DFT results

1. BaCdPF in P4/nmm, neutral F vacancy, 32-atom cell, from the pure elements: r²SCAN defect formation energy 6.72 eV
2. trigonal ZrMoS<sub>3</sub>Te in P3m1, neutral Te on the Mo site, relative to the pure elements, supercell of 24 atoms: LDA (remark: doubtful: it includes the strain energy of another functional's geometry) defect formation energy 4.88 eV